{"formula": "orthorhombic WOI₃", "sg": "Immm, no. 71", "xc": "r2SCAN+rVV10", "energy above the lowest-energy combination of other phases [meV atom⁻¹]": 9}